First-principles data

Q: What does ωB97X-D3(BJ) give for the transition state of the gas-phase ligand exchange Si(CH3)3(N(CH3)2) + Al(CH3)3 → Si(CH3)4 + Al(N(CH3)2)(CH3)2 (reaction path with 2S+1 = 1)?
A: The magnitude of the imaginary frequency is 200 cm-1, the Si-Al distance (additional bond between the two reactants) is 2.78 Å, the Si-Al Mayer bond order (additional bond between the two reactants) is 0.15 and the total Hirshfeld charge on the first reactant's atoms is 0.02 e.

Q: What does ωB97X-D3(BJ) give for the transition state of the gas-phase reaction HfCp2Cl2 + Si(OH)(CH3)(OSiH3)2 → Hf(OSi(CH3)(OSiH3)2)Cp2Cl + HCl (singlet path; second reactant: a molecular model of a silanol beside a methyl; surface modeled: a low-k organosilicate)?
A: The magnitude of the imaginary frequency is 96 cm-1 and the total Hirshfeld charge on the first reactant's atoms is 0.05 e.

Task: estimate the ωB97X-D3(BJ) result for the transition state of the gas-phase protolysis BCl3 + HI → BCl2I + HCl (singlet path).
Answer: magnitude of the imaginary frequency 935 cm-1 and total Hirshfeld charge on the first reactant's atoms -0.13 e

Task: estimate the ωB97X-D3(BJ) result for the transition state of the gas-phase reaction RuO4 + Si(OH)(OSiH3)3 → RuO3(OSi(OSiH3)3)(OH) (singlet path; second reactant: a molecular model of a lone silanol; surface modeled: silica).
Answer: magnitude of the imaginary frequency 953 cm-1 and total Hirshfeld charge on the first reactant's atoms 0.19 e

Task: estimate the ωB97X-D3(BJ) result for the TS of the protolysis TaF5(g) + H2O2(g) → Ta(OOH)F4(g) + HF(g) (reaction path with 2S+1 = 1).
Answer: magnitude of the imaginary frequency 337 cm-1 and total Hirshfeld charge on the first reactant's atoms -0.04 e

Q: What does ωB97X-D3(BJ) give for the transition state of the gas-phase silylation Zn(CH3)2 + SiH4 → Zn(SiH3)(CH3) + CH4 (singlet path)?
A: The magnitude of the imaginary frequency is 1461 cm-1, the Zn-H distance (additional bond between the two reactants) is 1.61 Å, the Zn-H Mayer bond order (additional bond between the two reactants) is 0.30 and the total Hirshfeld charge on the first reactant's atoms is 0.09 e.

Q: What does ωB97X-D3(BJ) give for the transition state for gas-phase oxidative addition of SiH4 to RhCl(PF3) to give RhH(SiH3)Cl(PF3) (reaction path with spin multiplicity 3, step 2 of 2)?
A: The magnitude of the imaginary frequency is 362 cm-1, the total Hirshfeld charge on the first reactant's atoms is 0.07 e and the net spin population on the first reactant's atoms is 1.64.

Task: estimate the ωB97X-D3(BJ) result for the transition state of the gas-phase addition Ta((CH3)3CN)(N(CH3)2)3 + N2H4 → Ta((CH3)3CNH)(N(CH3)2)3(NH2NH) (reaction path with 2S+1 = 1).
Answer: magnitude of the imaginary frequency 1595 cm-1, Ta-H distance (additional bond between the two reactants) 2.14 Å, Ta-H Mayer bond order (additional bond between the two reactants) 0.14 and total Hirshfeld charge on the first reactant's atoms 0.10 e

Q: What does ωB97X-D3(BJ) give for the gas-phase [Si(CH3)3(OCH3)···Si(OOH)(OSiH3)3]‡ transition state en route to Si(CH3)3(OOSi(OSiH3)3) + CH3OH (singlet path; second reactant: a molecular model of a hydroperoxide; surface modeled: silica)?
A: The magnitude of the imaginary frequency is 238 cm-1 and the total Hirshfeld charge on the first reactant's atoms is 0.23 e.

Q: What does ωB97X-D3(BJ) give for the transition state of the gas-phase abstraction Ni(tmeda)Cl2 + CH3 → Ni(CH3N(CH2)CH2CH2N(CH3)CH3)Cl2 + CH4 (doublet path; tmeda: tetramethylethylenediamine) (remark: spin-contaminated)?
A: The magnitude of the imaginary frequency is 1520 cm-1, the Ni-C distance (additional bond between the two reactants) is 2.10 Å, the Ni-C Mayer bond order (additional bond between the two reactants) is 0.61, the total Hirshfeld charge on the first reactant's atoms is -0.06 e and the net spin population on the first reactant's atoms is 1.24.

Task: estimate the ωB97X-D3(BJ) result for the TS of the protolysis RuF5(g) + N2H4(g) → Ru(NH2NH)F4(g) + HF(g) (quartet path).
Answer: magnitude of the imaginary frequency 116 cm-1, total Hirshfeld charge on the first reactant's atoms -0.46 e and net spin population on the first reactant's atoms 2.04

Q: What does ωB97X-D3(BJ) give for the TS of the protolysis TaF5(g) + N2H4(g) → Ta(NH2NH)F4(g) + HF(g) (reaction path with 2S+1 = 1)?
A: The magnitude of the imaginary frequency is 644 cm-1 and the total Hirshfeld charge on the first reactant's atoms is -0.30 e.

Task: estimate the ωB97X-D3(BJ) result for the TS of the protolysis TaBr5(g) + N2H4(g) → Ta(NH2NH)Br4(g) + HBr(g) (step 1 of the 2-step singlet mechanism).
Answer: magnitude of the imaginary frequency 44 cm-1, Br-H distance (additional bond between the two reactants) 2.17 Å, Br-H Mayer bond order (additional bond between the two reactants) 0.22 and total Hirshfeld charge on the first reactant's atoms -0.37 e

Task: estimate the ωB97X-D3(BJ) result for the gas-phase silylation TS for MoO2Cl2 + SiHCl3 → MoO2(SiCl3)Cl + HCl (reaction path with 2S+1 = 1).
Answer: magnitude of the imaginary frequency 581 cm-1, Mo-H distance (additional bond between the two reactants) 1.99 Å, Mo-H Mayer bond order (additional bond between the two reactants) 0.19 and total Hirshfeld charge on the first reactant's atoms -0.05 e

Task: estimate the ωB97X-D3(BJ) result for the transition state of the gas-phase protolysis Rh(acac)(cod) + HCl → Rh(cod)Cl + Hacac (singlet path; Hacac: acetylacetone (enol), acac: acetylacetonate, cod: 1,5-cyclooctadiene).
Answer: magnitude of the imaginary frequency 400 cm-1 and total Hirshfeld charge on the first reactant's atoms 0.23 e

Q: What does ωB97X-D3(BJ) give for the transition state of the gas-phase abstraction Ni(tmeda)Cl2 + OH → Ni(CH3N(CH3)CH2CHN(CH3)CH3)Cl2 + H2O (doublet path; tmeda: tetramethylethylenediamine) (remark: spin-contaminated)?
A: The magnitude of the imaginary frequency is 1333 cm-1, the Ni-O distance (additional bond between the two reactants) is 1.99 Å, the Ni-O Mayer bond order (additional bond between the two reactants) is 0.50, the total Hirshfeld charge on the first reactant's atoms is 0.11 e and the net spin population on the first reactant's atoms is 1.19.